Calculated properties

When HfWSi (Ima2, no. 46) is calculated with OFR2, the volume per atom is 16.0 Å^3/atom.